Relaxed structures from a DFT study of OH on S's site in free-standing monolayer GeS (puckered)

They can include metastable forms and reference structures, such as a clean host or a free molecule. Learned potentials proposed many of the starting structures, and made any amorphous part.

A slab (Ge50HOS49, charge +2, net moment 1 μB), relaxed in r2SCAN+rVV10:
101
Lattice="17.6653 0 0 0 23.0312 0 0 0 19" pbc="T T F"
Ge 0.009 4.62 7.743
Ge 0.053 0.172 7.825
Ge 3.558 4.586 7.83
Ge 14.119 4.594 7.838
Ge 0.01 18.287 7.839
Ge 3.554 22.975 7.757
Ge 7.057 22.99 7.83
Ge 10.574 23.011 7.831
Ge 14.089 23.026 7.777
Ge 7.073 4.544 7.867
Ge 10.602 4.545 7.869
Ge 0.003 9.17 7.929
Ge 3.555 9.159 7.939
Ge 14.119 9.159 7.944
Ge 14.132 18.31 7.867
Ge 3.513 18.398 7.928
Ge 7.066 18.401 7.943
Ge 10.605 18.402 7.942
S 1.767 2.987 8.016
S 15.912 2.993 8.01
Ge 7.076 9.13 7.96
Ge 10.599 9.133 7.963
Ge 0.001 13.724 7.961
Ge 3.539 13.747 7.974
Ge 14.126 13.726 7.969
Ge 7.071 13.766 7.99
Ge 10.602 13.752 7.989
S 5.293 2.948 8.139
S 12.385 2.94 8.137
S 12.359 21.397 8.131
S 15.947 21.445 8.068
S 1.72 21.465 8.148
S 8.836 2.937 8.172
S 1.781 7.568 8.218
S 15.895 7.564 8.219
S 5.302 21.372 8.155
S 8.827 21.402 8.191
S 5.306 7.539 8.262
S 8.836 7.527 8.272
S 12.366 7.537 8.264
S 1.78 12.144 8.299
S 12.353 12.144 8.316
S 15.896 12.133 8.294
S 5.313 12.17 8.324
S 8.83 12.173 8.332
S 15.895 16.734 8.25
S 1.771 16.761 8.281
S 5.282 16.827 8.305
S 8.841 16.817 8.311
S 12.37 16.789 8.304
O 0.015 0.931 9.59
S 3.453 0.649 10.045
S 14.234 0.643 10.051
S 7.032 0.671 10.135
S 10.634 0.667 10.14
S 0.007 5.21 10.088
Ge 15.927 20.485 10.084
Ge 1.514 2.104 10.245
Ge 16.181 2.111 10.229
S 3.515 5.183 10.163
S 7.062 5.188 10.19
S 10.613 5.182 10.193
S 14.16 5.18 10.172
S 0.025 19.118 10.177
S 3.488 19.2 10.217
S 7.057 19.16 10.231
S 10.625 19.187 10.229
S 14.135 19.159 10.212
S 0.006 9.82 10.253
S 3.543 9.826 10.259
S 7.07 9.823 10.272
S 10.595 9.819 10.277
S 14.132 9.818 10.265
S 0 14.44 10.271
S 14.134 14.445 10.279
S 3.535 14.479 10.28
S 7.064 14.519 10.288
S 10.601 14.491 10.294
Ge 5.232 2.265 10.442
Ge 12.441 2.268 10.438
Ge 8.829 2.249 10.478
Ge 1.758 6.798 10.502
Ge 5.283 6.772 10.548
Ge 15.919 6.798 10.503
Ge 1.779 20.849 10.457
Ge 5.296 20.782 10.489
Ge 8.821 20.77 10.517
Ge 12.333 20.857 10.461
Ge 8.839 6.772 10.559
Ge 12.39 6.775 10.552
Ge 1.769 11.415 10.602
Ge 5.304 11.415 10.619
Ge 8.835 11.412 10.627
Ge 12.368 11.411 10.618
Ge 15.902 11.413 10.601
Ge 1.754 16.045 10.599
Ge 15.902 16.031 10.581
Ge 5.285 16.098 10.611
Ge 8.841 16.103 10.616
Ge 12.384 16.053 10.617
H 15.981 21.449 11.257

A slab (Ge50HOS49, charge +1), relaxed in r2SCAN+rVV10:
101
Lattice="17.6653 0 0 0 23.0312 0 0 0 19" pbc="T T F"
Ge 0.013 4.606 7.739
Ge 0.059 0.163 7.837
Ge 3.562 4.58 7.836
Ge 14.118 4.581 7.835
Ge 3.564 22.977 7.794
Ge 14.085 23.022 7.801
Ge 7.075 4.545 7.878
Ge 10.598 4.54 7.874
Ge 0.007 9.169 7.919
Ge 3.561 9.163 7.938
Ge 14.116 9.158 7.934
Ge 0.014 18.292 7.868
Ge 14.129 18.317 7.899
Ge 7.058 22.997 7.876
Ge 10.568 23.013 7.868
S 1.768 2.971 8.013
S 15.914 2.977 8.004
Ge 7.075 9.138 7.965
Ge 10.595 9.137 7.963
Ge 0.004 13.731 7.971
Ge 14.123 13.733 7.98
Ge 3.545 13.759 7.994
Ge 7.072 13.784 8.015
Ge 10.597 13.765 8.009
Ge 3.52 18.411 7.969
Ge 7.068 18.417 7.99
Ge 10.598 18.413 7.982
S 5.294 2.934 8.139
S 12.386 2.925 8.132
S 15.948 21.441 8.079
S 8.836 2.923 8.171
S 5.307 7.53 8.242
S 12.366 7.529 8.238
S 1.783 7.561 8.192
S 15.896 7.558 8.189
S 5.304 21.366 8.184
S 8.826 21.396 8.22
S 12.359 21.391 8.15
S 1.723 21.459 8.166
S 8.836 7.519 8.251
S 1.78 12.147 8.285
S 12.354 12.147 8.303
S 15.896 12.137 8.277
S 5.314 12.17 8.318
S 8.831 12.174 8.326
S 15.896 16.739 8.26
S 1.772 16.765 8.293
S 5.282 16.829 8.324
S 8.842 16.816 8.328
S 12.371 16.793 8.317
O 0.014 0.923 9.597
S 3.45 0.649 10.076
S 14.238 0.641 10.068
S 0.007 5.206 10.073
Ge 15.929 20.487 10.096
S 7.032 0.672 10.176
S 10.638 0.668 10.171
Ge 1.514 2.108 10.243
Ge 16.185 2.112 10.224
S 3.512 5.179 10.161
S 7.063 5.183 10.197
S 10.616 5.178 10.191
S 14.163 5.177 10.158
S 0.005 9.811 10.24
S 0.025 19.119 10.204
S 14.14 19.161 10.243
S 3.541 9.818 10.258
S 7.071 9.813 10.278
S 10.599 9.81 10.276
S 14.134 9.81 10.253
S -0.001 14.435 10.285
S 14.136 14.44 10.293
S 3.532 14.472 10.305
S 7.065 14.511 10.32
S 10.605 14.485 10.318
S 3.485 19.197 10.26
S 7.058 19.152 10.282
S 10.628 19.182 10.271
Ge 5.235 2.282 10.445
Ge 12.442 2.277 10.435
Ge 8.83 2.267 10.481
Ge 1.758 6.803 10.474
Ge 5.284 6.782 10.529
Ge 8.84 6.783 10.539
Ge 12.39 6.78 10.524
Ge 15.92 6.801 10.47
Ge 5.3 20.787 10.519
Ge 8.819 20.776 10.547
Ge 1.782 20.853 10.474
Ge 12.329 20.859 10.479
Ge 1.77 11.413 10.583
Ge 5.305 11.417 10.609
Ge 8.835 11.414 10.617
Ge 12.368 11.409 10.6
Ge 15.903 11.408 10.578
Ge 1.756 16.042 10.606
Ge 15.903 16.026 10.585
Ge 5.286 16.101 10.626
Ge 8.841 16.107 10.631
Ge 12.383 16.051 10.625
H 15.988 21.46 11.261

A slab (Ge50HOS49, charge +1), relaxed in r2SCAN+rVV10:
101
Lattice="17.6653 0 0 0 23.0312 0 0 0 19" pbc="T T F"
Ge 3.528 22.865 7.843
Ge 3.616 4.691 7.948
Ge 17.592 4.7 7.872
Ge 14.147 22.962 7.922
Ge 17.66 22.996 7.854
S 1.764 3.05 7.992
Ge 7.113 4.586 7.977
Ge 10.603 4.566 7.985
Ge 14.09 4.603 7.954
Ge 17.654 9.203 8.04
Ge 17.66 18.313 8.043
Ge 7.056 23.001 7.988
Ge 10.609 22.999 7.999
S 15.907 3.004 8.11
Ge 10.6 9.15 8.086
Ge 3.558 9.192 8.052
Ge 7.083 9.156 8.08
Ge 14.105 9.18 8.058
Ge 3.545 13.747 8.099
Ge 17.661 13.748 8.093
Ge 7.077 13.754 8.116
Ge 10.595 13.757 8.118
Ge 14.117 13.754 8.106
Ge 3.524 18.326 8.051
Ge 7.064 18.364 8.081
Ge 10.597 18.388 8.089
Ge 14.144 18.361 8.071
S 12.377 2.948 8.245
S 5.292 2.988 8.208
S 8.841 2.944 8.274
S 5.303 7.543 8.348
S 1.772 7.584 8.294
S 15.888 7.574 8.31
S 1.72 21.371 8.274
S 5.292 21.362 8.306
S 8.82 21.415 8.345
S 12.38 21.384 8.313
S 15.956 21.422 8.343
S 8.837 7.528 8.367
S 12.367 7.536 8.361
S 1.771 12.141 8.395
S 5.313 12.142 8.415
S 8.837 12.143 8.429
S 12.355 12.144 8.422
S 15.888 12.145 8.4
S 1.766 16.723 8.384
S 15.889 16.733 8.395
S 5.3 16.757 8.409
S 8.835 16.782 8.428
S 12.367 16.79 8.424
O 0.08 0.946 9.648
Ge 1.592 1.931 9.915
S 3.415 0.675 10.166
S 14.248 0.692 10.195
S 0.001 5.236 10.195
S 7.002 0.722 10.281
S 10.637 0.69 10.296
Ge 16.155 2.145 10.327
S 3.503 5.207 10.262
S 7.059 5.196 10.303
S 10.611 5.195 10.309
S 14.16 5.189 10.282
S 0.002 19.058 10.34
S 3.506 19.094 10.348
S -0.001 9.822 10.358
S 3.535 9.818 10.368
S 7.068 9.806 10.392
S 10.6 9.807 10.398
S 14.131 9.817 10.375
S 3.536 14.439 10.405
S 17.663 14.436 10.4
S 7.069 14.461 10.42
S 10.6 14.469 10.421
S 14.125 14.451 10.411
S 7.051 19.124 10.377
S 10.604 19.148 10.38
S 14.161 19.133 10.365
Ge 5.272 2.38 10.51
Ge 8.847 2.293 10.589
Ge 12.434 2.305 10.556
Ge 5.294 6.812 10.634
Ge 12.384 6.798 10.648
Ge 15.897 6.832 10.592
Ge 1.751 6.855 10.57
Ge 1.734 20.677 10.609
Ge 5.27 20.699 10.637
Ge 12.387 20.749 10.64
Ge 8.843 6.804 10.654
Ge 1.767 11.43 10.691
Ge 5.304 11.423 10.709
Ge 8.835 11.417 10.723
Ge 12.364 11.422 10.717
Ge 15.895 11.43 10.696
Ge 1.765 16.041 10.7
Ge 15.899 16.048 10.707
Ge 5.294 16.055 10.718
Ge 8.833 16.074 10.732
Ge 12.37 16.07 10.728
Ge 8.823 20.744 10.664
Ge 15.943 20.698 10.66
H 1.366 2.77 11.157

A slab (Ge50HOS49, charge +1), relaxed in r2SCAN+rVV10:
101
Lattice="17.6653 0 0 0 23.0312 0 0 0 19" pbc="T T F"
Ge 0.038 4.639 8.062
Ge 14.066 4.593 8.124
Ge 3.555 22.928 8.108
Ge 0.071 22.992 8.095
Ge 14.154 0.061 8.239
Ge 3.551 4.579 8.152
Ge 7.048 4.582 8.176
Ge 10.522 4.605 8.171
Ge 3.555 9.207 8.241
Ge 17.653 18.313 8.232
Ge 7.074 22.956 8.175
Ge 10.601 22.995 8.207
S 15.914 2.992 8.295
Ge 10.623 9.118 8.304
Ge 14.116 9.131 8.272
Ge 7.062 9.186 8.27
Ge 17.654 9.171 8.251
Ge 10.611 13.747 8.32
Ge 14.123 13.741 8.312
Ge 17.66 13.743 8.287
Ge 3.542 13.754 8.29
Ge 7.096 13.752 8.311
Ge 3.535 18.344 8.255
Ge 7.082 18.379 8.289
Ge 10.63 18.396 8.305
Ge 14.156 18.368 8.288
S 1.747 2.959 8.35
S 5.288 2.957 8.443
S 12.305 2.989 8.42
S 1.764 21.336 8.44
S 8.798 2.963 8.479
S 15.888 7.526 8.532
S 1.785 7.586 8.498
S 5.296 7.567 8.536
S 5.309 21.342 8.498
S 8.852 21.37 8.535
S 12.39 7.46 8.584
S 8.824 7.555 8.551
S 1.769 12.141 8.588
S 8.854 12.129 8.628
S 12.363 12.131 8.628
S 15.893 12.133 8.6
S 5.319 12.156 8.607
S 1.768 16.739 8.578
S 15.888 16.73 8.595
S 5.311 16.768 8.613
S 8.863 16.796 8.631
S 12.391 16.789 8.637
S 12.427 21.464 8.588
S 15.94 21.523 8.628
O 0.236 0.784 9.95
S 3.483 0.664 10.393
S 0.039 5.239 10.396
S 7.021 0.657 10.472
S 10.565 0.696 10.497
S 14.15 0.935 10.515
S 14.202 5.055 10.504
S 3.514 5.208 10.471
S 7.042 5.235 10.498
S 10.562 5.226 10.512
S 0.003 19.056 10.53
Ge 1.609 2.154 10.58
Ge 15.722 2.716 10.605
S 0.001 9.808 10.564
S 3.538 9.838 10.563
S 7.064 9.822 10.589
S 10.615 9.779 10.611
S 14.136 9.798 10.578
S 0.004 14.435 10.594
S 3.538 14.446 10.595
S 14.137 14.438 10.618
S 7.086 14.464 10.612
S 10.612 14.464 10.621
S 3.514 19.112 10.557
S 7.069 19.117 10.583
S 10.639 19.149 10.6
S 14.174 19.138 10.593
H 0.082 0.141 10.658
Ge 5.255 2.273 10.748
Ge 8.767 2.276 10.792
Ge 12.23 2.396 10.76
Ge 5.275 6.829 10.826
Ge 15.929 6.786 10.805
Ge 1.79 6.854 10.78
Ge 8.791 6.851 10.847
Ge 1.743 20.679 10.766
Ge 5.296 20.727 10.831
Ge 12.367 6.745 10.854
Ge 1.764 11.432 10.887
Ge 5.303 11.444 10.905
Ge 8.847 11.407 10.922
Ge 12.375 11.405 10.921
Ge 15.899 11.415 10.895
Ge 1.767 16.047 10.892
Ge 15.906 16.04 10.907
Ge 5.305 16.057 10.915
Ge 8.85 16.077 10.931
Ge 12.384 16.057 10.938
Ge 8.839 20.737 10.861
Ge 15.955 20.673 10.904
Ge 12.402 20.757 10.893

A slab (Ge50HOS49, net moment 1 μB), relaxed in r2SCAN+rVV10:
101
Lattice="17.6653 0 0 0 23.0312 0 0 0 19" pbc="T T F"
Ge 0.139 22.937 8.019
Ge 3.59 22.895 8.009
Ge 3.558 18.339 8.097
Ge 17.663 18.345 8.109
Ge 7.095 18.351 8.122
Ge 7.099 22.964 8.112
Ge 14.164 0.034 8.249
Ge 17.59 4.537 8.235
Ge 3.501 4.565 8.186
Ge 7.055 4.566 8.183
Ge 10.599 4.559 8.224
Ge 14.111 4.557 8.238
Ge 3.516 9.136 8.195
Ge 7.04 9.139 8.199
Ge 10.567 9.168 8.191
Ge 14.118 9.169 8.197
Ge 17.659 9.154 8.196
Ge -0.001 13.751 8.158
Ge 3.536 13.755 8.152
Ge 7.069 13.764 8.165
Ge 10.604 13.758 8.17
Ge 14.129 13.751 8.169
Ge 10.626 18.384 8.155
Ge 14.162 18.39 8.162
Ge 10.62 23.004 8.18
S 1.828 21.259 8.275
S 1.726 2.946 8.419
S 5.275 2.954 8.431
S 1.773 16.749 8.414
S 5.325 16.74 8.43
S 15.897 16.747 8.446
S 8.869 16.759 8.448
S 5.356 21.318 8.367
S 8.866 21.367 8.434
S 8.821 2.956 8.485
S 1.748 7.536 8.513
S 5.275 7.529 8.516
S 8.812 7.545 8.508
S 12.34 7.571 8.494
S 15.885 7.562 8.509
S 12.362 12.145 8.484
S 15.896 12.147 8.479
S 1.767 12.151 8.472
S 5.303 12.155 8.473
S 8.833 12.158 8.48
S 12.399 16.788 8.471
S 12.411 21.415 8.48
S 15.966 21.478 8.517
S 12.357 2.953 8.564
S 15.852 2.939 8.674
O 0.441 0.482 9.902
S 3.525 0.554 10.307
H 17.246 0.696 10.334
S 7.033 0.62 10.417
S 3.539 14.472 10.447
S 0.03 19.051 10.403
S 3.549 19.061 10.393
S 7.087 19.057 10.418
S 10.557 0.628 10.486
S 3.497 5.199 10.503
S 7.039 5.222 10.495
S 17.644 5.249 10.526
S 10.578 5.264 10.52
S 14.097 5.314 10.524
S 3.525 9.861 10.488
S 7.052 9.86 10.492
S 10.582 9.863 10.494
S 14.123 9.862 10.499
S 17.663 9.864 10.493
S 0.009 14.467 10.453
S 7.078 14.473 10.462
S 10.614 14.474 10.467
S 14.139 14.461 10.468
S 10.628 19.085 10.451
S 14.181 19.112 10.465
S 14.097 0.629 10.576
Ge 1.601 1.962 10.596
Ge 1.792 20.68 10.618
Ge 5.241 2.201 10.705
Ge 1.775 16.081 10.729
Ge 5.309 16.08 10.74
Ge 5.321 20.666 10.687
Ge 8.845 20.678 10.737
Ge 8.791 2.227 10.775
Ge 1.756 6.838 10.816
Ge 5.265 6.813 10.814
Ge 8.795 6.848 10.81
Ge 12.326 6.909 10.804
Ge 15.889 6.888 10.816
Ge 1.765 11.473 10.78
Ge 5.29 11.471 10.779
Ge 8.818 11.472 10.786
Ge 12.353 11.469 10.791
Ge 15.895 11.47 10.787
Ge 8.847 16.083 10.755
Ge 12.383 16.076 10.771
Ge 15.907 16.07 10.752
Ge 12.391 20.706 10.771
Ge 15.971 20.674 10.785
Ge 12.346 2.23 10.867
Ge 15.69 2.387 10.991

A slab (Ge50HOS49, net moment 1 μB), relaxed in r2SCAN+rVV10:
101
Lattice="17.6653 0 0 0 23.0312 0 0 0 19" pbc="T T F"
Ge 0.002 22.687 7.902
Ge 0.001 18.295 8.313
Ge 3.471 22.963 8.316
Ge 14.197 22.964 8.316
Ge 0.001 4.637 8.391
Ge 3.539 4.583 8.425
Ge 14.127 4.584 8.425
Ge 0.001 13.748 8.438
Ge 3.545 18.346 8.377
Ge 14.123 18.346 8.377
Ge 7.067 18.372 8.416
Ge 10.601 18.372 8.416
Ge 7.054 23.004 8.388
Ge 10.613 23.004 8.388
Ge 7.06 4.534 8.454
Ge 10.607 4.534 8.454
Ge 0.001 9.185 8.469
Ge 3.553 9.175 8.479
Ge 7.08 9.151 8.495
Ge 10.587 9.151 8.495
Ge 14.114 9.175 8.479
Ge 3.549 13.752 8.456
Ge 7.074 13.761 8.479
Ge 10.593 13.761 8.479
Ge 14.118 13.752 8.455
S 1.779 21.236 8.497
S 15.889 21.238 8.497
S 5.272 2.934 8.715
S 8.834 2.926 8.738
S 12.395 2.935 8.715
S 1.742 3.009 8.697
S 15.925 3.009 8.697
S 1.788 16.719 8.674
S 15.879 16.719 8.674
S 5.314 16.755 8.742
S 12.354 16.755 8.741
S 5.276 21.4 8.662
S 8.834 21.4 8.683
S 12.391 21.401 8.661
S 8.834 7.529 8.796
S 1.775 7.578 8.763
S 5.308 7.552 8.783
S 12.359 7.552 8.783
S 15.892 7.578 8.763
S 1.775 12.149 8.766
S 5.315 12.148 8.787
S 12.352 12.148 8.787
S 15.892 12.149 8.766
S 8.834 12.152 8.797
S 8.834 16.774 8.751
H 0.001 0.82 9.849
S 3.37 0.619 10.622
S 14.297 0.619 10.622
S 0.001 19.021 10.594
S 7.03 0.627 10.701
S 10.636 0.627 10.701
O 0 1.335 10.71
S 3.53 5.245 10.741
S 14.137 5.246 10.741
S 0.001 5.273 10.717
S 0.001 14.475 10.726
S 3.537 14.471 10.748
S 14.13 14.471 10.747
S 3.506 19.097 10.669
S 7.053 19.12 10.699
S 10.614 19.12 10.699
S 14.161 19.097 10.669
S 7.057 5.199 10.763
S 10.61 5.2 10.763
S 7.071 9.846 10.797
S 10.596 9.846 10.797
S 0.001 9.862 10.773
S 3.538 9.858 10.783
S 14.129 9.858 10.783
S 7.071 14.48 10.774
S 10.596 14.48 10.774
Ge 1.708 20.691 10.836
Ge 15.96 20.691 10.836
Ge 5.202 2.188 10.995
Ge 8.833 2.22 11.031
Ge 12.463 2.188 10.995
Ge 1.685 2.356 11.004
Ge 15.98 2.355 11.004
Ge 1.769 16.089 10.995
Ge 5.299 16.087 11.047
Ge 12.369 16.087 11.047
Ge 15.898 16.09 10.995
Ge 5.265 20.717 10.969
Ge 8.834 20.722 10.988
Ge 12.402 20.717 10.968
Ge 5.308 6.831 11.074
Ge 8.834 6.798 11.085
Ge 12.36 6.831 11.074
Ge 1.776 6.867 11.056
Ge 15.891 6.867 11.056
Ge 1.77 11.472 11.071
Ge 5.309 11.462 11.089
Ge 8.834 11.457 11.098
Ge 12.359 11.462 11.089
Ge 15.897 11.472 11.071
Ge 8.834 16.096 11.058

A slab (Ge50HOS49, net moment 1 μB), relaxed in r2SCAN+rVV10:
101
Lattice="17.6653 0 0 0 23.0312 0 0 0 19" pbc="T T F"
S 1.709 3.215 7.989
Ge 17.56 4.791 7.97
Ge 14.135 22.89 8.005
Ge 17.639 22.93 7.974
Ge 10.565 4.553 8.112
Ge 14.078 4.616 8.051
Ge 3.628 4.672 8.082
Ge 10.605 22.941 8.124
S 15.888 3.055 8.199
Ge 7.026 4.501 8.154
Ge 3.552 9.209 8.219
Ge 10.573 9.183 8.236
Ge 14.089 9.229 8.214
Ge 17.657 9.226 8.194
Ge 0.008 18.339 8.237
Ge 14.145 18.345 8.226
Ge 10.605 18.355 8.244
Ge 7.065 22.932 8.164
S 12.358 2.957 8.343
Ge 7.064 9.186 8.251
Ge 0.001 13.778 8.272
Ge 3.541 13.785 8.29
Ge 7.063 13.791 8.3
Ge 10.589 13.786 8.289
Ge 14.12 13.774 8.27
Ge 3.525 18.385 8.281
Ge 7.078 18.374 8.277
Ge 3.535 22.947 8.292
S 8.821 2.92 8.422
S 1.768 7.604 8.444
S 12.367 21.318 8.423
S 15.923 21.327 8.423
S 5.243 2.908 8.469
S 5.297 7.581 8.518
S 8.817 7.559 8.51
S 12.347 7.586 8.493
S 15.869 7.632 8.454
S 5.319 21.3 8.485
S 8.844 21.344 8.494
S 1.73 21.368 8.542
S 1.772 12.174 8.57
S 5.304 12.175 8.59
S 8.824 12.181 8.593
S 12.35 12.171 8.573
S 15.894 12.17 8.557
S 15.902 16.736 8.554
S 1.779 16.751 8.581
S 5.293 16.788 8.603
S 8.84 16.755 8.584
S 12.377 16.757 8.574
O 17.552 0.883 9.7
Ge 1.602 1.733 9.818
S 14.224 0.655 10.249
S 17.642 5.263 10.32
S 10.663 0.656 10.405
Ge 16.166 2.098 10.406
S 3.485 5.212 10.407
S 10.597 5.205 10.427
S 14.139 5.216 10.383
S 7.089 0.641 10.454
S 7.046 5.203 10.456
S 3.525 9.841 10.538
S 17.66 9.842 10.516
S 14.118 9.853 10.535
S 10.629 19.099 10.53
S 14.158 19.111 10.514
S 17.647 19.052 10.528
S 3.609 0.505 10.626
Ge 12.455 2.267 10.636
S 7.063 9.84 10.564
S 10.587 9.841 10.551
S -0.001 14.457 10.579
S 3.535 14.467 10.595
S 7.065 14.484 10.604
S 10.603 14.472 10.594
S 14.132 14.453 10.575
S 3.516 19.123 10.579
S 7.092 19.078 10.568
Ge 8.87 2.24 10.726
Ge 1.738 6.845 10.72
Ge 15.882 6.841 10.727
Ge 5.298 2.225 10.796
Ge 5.269 6.796 10.793
Ge 8.824 6.8 10.787
Ge 12.368 6.804 10.767
Ge 1.715 20.685 10.843
Ge 5.321 20.727 10.802
Ge 8.854 20.701 10.815
Ge 12.389 20.728 10.756
Ge 15.924 20.713 10.754
Ge 1.759 11.446 10.86
Ge 5.293 11.443 10.879
Ge 8.827 11.448 10.885
Ge 15.893 11.449 10.85
Ge 12.35 11.453 10.867
Ge 1.763 16.069 10.884
Ge 5.295 16.087 10.903
Ge 8.839 16.091 10.89
Ge 12.376 16.072 10.88
Ge 15.896 16.066 10.864
H 1.318 2.642 11.03

A slab (Ge50HOS49, net moment 1 μB), relaxed in r2SCAN+rVV10:
101
Lattice="17.6653 0 0 0 23.0312 0 0 0 19" pbc="T T F"
S 1.7 3.232 7.985
Ge 17.549 4.809 7.976
Ge 14.125 22.895 8.015
Ge 17.627 22.936 7.983
Ge 10.557 4.568 8.118
Ge 14.068 4.633 8.06
Ge 3.618 4.691 8.086
Ge 10.595 22.946 8.134
S 15.877 3.071 8.202
Ge 7.019 4.517 8.158
Ge 14.08 9.249 8.249
Ge 17.647 9.247 8.23
Ge 7.055 22.939 8.172
S 12.349 2.971 8.347
Ge 3.541 9.229 8.253
Ge 7.054 9.206 8.283
Ge 10.564 9.204 8.269
Ge 3.532 13.801 8.343
Ge 10.58 13.802 8.342
Ge 14.111 13.791 8.323
Ge 17.657 13.795 8.326
Ge -0.001 18.347 8.278
Ge 3.515 18.393 8.32
Ge 7.068 18.381 8.316
Ge 10.595 18.363 8.284
Ge 14.135 18.354 8.268
Ge 3.525 22.951 8.297
S 8.812 2.933 8.423
Ge 7.053 13.807 8.352
S 12.357 21.325 8.442
S 15.912 21.334 8.442
S 5.234 2.924 8.467
S 1.758 7.622 8.469
S 5.287 7.6 8.54
S 8.807 7.579 8.531
S 12.338 7.604 8.516
S 15.86 7.65 8.48
S 5.309 21.308 8.503
S 8.834 21.352 8.512
S 1.762 12.191 8.621
S 5.294 12.192 8.641
S 8.814 12.197 8.642
S 12.341 12.187 8.624
S 15.885 12.186 8.609
S 15.892 16.747 8.604
S 1.769 16.761 8.631
S 8.83 16.765 8.632
S 12.367 16.768 8.624
S 1.719 21.377 8.56
S 5.283 16.798 8.652
O 17.542 0.898 9.702
Ge 1.596 1.749 9.812
S 14.215 0.67 10.255
S 17.634 5.268 10.33
S 10.653 0.672 10.411
Ge 16.158 2.111 10.408
S 3.475 5.218 10.414
S 10.588 5.214 10.436
S 14.129 5.225 10.394
S 7.078 0.659 10.458
S 7.037 5.211 10.463
S 3.599 0.525 10.628
Ge 12.446 2.282 10.641
S 3.516 9.849 10.576
S 7.053 9.846 10.601
S 10.577 9.848 10.588
S 14.109 9.86 10.574
S 17.65 9.85 10.556
S 3.525 14.481 10.649
S 10.593 14.486 10.648
S 14.122 14.468 10.629
S 17.654 14.472 10.633
S 3.506 19.144 10.613
S 7.082 19.1 10.602
S 10.619 19.12 10.565
S 14.148 19.132 10.55
S 17.638 19.074 10.564
Ge 8.861 2.257 10.727
Ge 1.728 6.848 10.74
Ge 15.875 6.846 10.747
S 7.055 14.498 10.657
Ge 5.289 2.245 10.794
Ge 5.259 6.801 10.81
Ge 8.815 6.806 10.803
Ge 12.358 6.81 10.785
Ge 5.311 20.75 10.824
Ge 8.844 20.724 10.838
Ge 15.914 20.736 10.778
Ge 12.379 20.75 10.78
Ge 5.284 11.448 10.925
Ge 1.75 11.452 10.907
Ge 8.817 11.453 10.93
Ge 12.34 11.458 10.914
Ge 15.884 11.455 10.898
Ge 1.754 16.085 10.935
Ge 8.83 16.106 10.94
Ge 12.366 16.088 10.931
Ge 15.887 16.082 10.915
Ge 1.705 20.709 10.866
H 1.308 2.657 11.024
Ge 5.285 16.102 10.953

A slab (Ge50HOS49, net moment 1 μB), relaxed in r2SCAN+rVV10:
101
Lattice="17.6653 0 0 0 23.0312 0 0 0 19" pbc="T T F"
Ge 0.145 0.287 7.837
Ge 14.083 0.014 7.873
Ge 0.023 4.669 7.864
Ge 3.568 22.958 7.85
Ge 7.113 4.561 8.011
Ge 10.614 4.569 8.025
Ge 14.123 4.614 7.97
Ge 3.607 4.653 7.97
Ge 17.642 18.27 8.015
S 16.049 21.7 7.991
Ge 10.686 22.896 8.025
Ge 7.108 22.964 7.971
S 15.929 3.024 8.098
S 1.808 3.074 8.106
Ge 0.005 9.2 8.089
Ge 3.564 9.186 8.098
Ge 7.082 9.172 8.132
Ge 10.603 9.175 8.138
Ge 14.116 9.198 8.114
Ge 3.534 13.75 8.132
Ge 17.656 13.754 8.147
Ge 10.578 18.338 8.118
Ge 3.497 18.379 8.055
Ge 7.053 18.374 8.1
S 5.32 2.974 8.24
Ge 7.051 13.757 8.15
Ge 10.571 13.766 8.18
Ge 14.113 13.776 8.181
S 1.725 21.471 8.205
S 8.868 2.935 8.292
S 12.394 2.972 8.27
S 1.783 7.588 8.341
Ge 14.094 18.344 8.283
S 5.327 21.354 8.251
S 8.863 21.35 8.343
S 5.317 7.561 8.392
S 8.845 7.558 8.409
S 12.371 7.566 8.404
S 15.894 7.595 8.352
S 1.766 12.147 8.432
S 1.763 16.722 8.38
S 12.325 16.706 8.447
S 5.265 16.793 8.424
S 8.801 16.752 8.449
S 12.456 21.291 8.38
S 5.294 12.145 8.454
S 8.81 12.148 8.463
S 12.349 12.167 8.476
S 15.883 12.159 8.456
S 15.87 16.712 8.472
O 0.063 1.008 9.646
Ge 15.808 20.371 9.979
S 3.465 0.661 10.123
S 14.268 0.663 10.154
S 0.015 5.23 10.211
S 10.676 0.648 10.297
S 7.055 0.657 10.261
Ge 1.542 2.142 10.319
Ge 16.214 2.12 10.312
S 3.537 5.211 10.305
S 7.081 5.2 10.333
S 10.622 5.204 10.345
S 14.176 5.197 10.302
S 0.035 19.101 10.285
S 3.464 19.198 10.319
S 0.003 9.832 10.408
S 3.533 9.823 10.416
S 7.063 9.826 10.445
S 10.595 9.838 10.45
S 14.131 9.839 10.432
S 0.01 14.432 10.45
S 3.52 14.466 10.431
S 7.025 14.476 10.448
S 7.025 19.126 10.38
S 10.558 19.083 10.409
Ge 5.25 2.261 10.526
S 10.55 14.435 10.482
S 14.113 14.458 10.491
Ge 1.716 20.839 10.516
Ge 8.866 2.232 10.588
Ge 12.481 2.259 10.562
Ge 1.768 6.819 10.617
Ge 15.928 6.817 10.625
S 14.004 18.891 10.64
Ge 5.273 20.772 10.579
Ge 5.311 6.803 10.674
Ge 8.847 6.801 10.689
Ge 12.402 6.793 10.68
Ge 1.77 11.434 10.73
Ge 15.902 11.437 10.747
Ge 1.755 16.069 10.697
Ge 5.268 16.093 10.727
Ge 8.81 20.718 10.659
Ge 12.339 20.661 10.717
Ge 5.294 11.43 10.75
Ge 8.822 11.443 10.761
Ge 12.361 11.444 10.767
Ge 15.905 16.036 10.774
Ge 8.801 16.069 10.754
Ge 12.324 16.071 10.752
H 15.944 21.35 11.163
